DFT results

Q: What does HISS give for a-HfO₂/a-In₂O₃ interface with a nearby oxygen vacancy (distance to interface 1 = 6.5 Å, in a-In₂O₃, In coordination number 4) (remark: one site in one model; shallow levels aren't counted; a lower structure may be missing)?
A: The charge state stable throughout the band gap of amorphous In₂O₃ is 2 e.